Within scalar-relativistic Hartree-Fock, an isolated pair of neutral Mn and Sr atoms (lowest electronic state found, relative to the separate atoms) (remark: not checked against measurements) is found to have an interatomic potential energy U(r) at r = 0.6 Å of 896.3 eV, an interatomic potential energy U(r) at r = 0.7 Å of 531.3 eV, an interatomic potential energy U(r) at r = 0.8 Å of 315.5 eV, an interatomic potential energy U(r) at r = 0.9 Å of 191.3 eV, an interatomic potential energy U(r) at r = 1 Å of 122.3 eV and an interatomic potential energy U(r) at r = 1.1 Å of 80.23 eV.